PET-OMat-S (machine-learned potential) gives Y6SbAs3Se2 (C2, monoclinic) a bulk modulus K of 71 GPa. DFT (PBEsol) gives SrAl2TiO6 (strontium aluminum titanium oxide) (R-3, rhombohedral) a bulk modulus K of 122 GPa. DFT (PBEsol) predicts that YCr2Ga2C (P4/mmm) has a bulk modulus K of 158 GPa. MACE-MPA-0 (machine-learned potential) gives ordered Sr0.75Ca0.25O (P-43m, cubic) a bulk modulus K of 62 GPa. PET-MAD-S 1.6 (machine-learned potential) gives LaCuSb (lanthanum copper antimonide) (P-6m2, hexagonal) a bulk modulus K of 72 GPa. SevenNet-l3i5 (machine-learned potential) predicts that intermetallic Hf2Mn3Fe (R-3m, rhombohedral) has a bulk modulus K of 154 GPa. PET-MAD-S 1.6 (machine-learned potential) gives W3Ge5As (C2, monoclinic) a bulk modulus K of 178 GPa. SevenNet-l3i5 (machine-learned potential) predicts that Ru3As7P5 (P1) has a bulk modulus K of 123 GPa.